Calculated properties

Calculations on the bimolecular gas-phase insertion step SiHCl + SiH2I2 → SiH2ISiHClI with ωB97X-D3(BJ) yield a Hirshfeld charge on the less positive Si at the reaction site in the product of 0.19 e and a Hirshfeld charge on the more positive Si at the reaction site in the product of 0.20 e.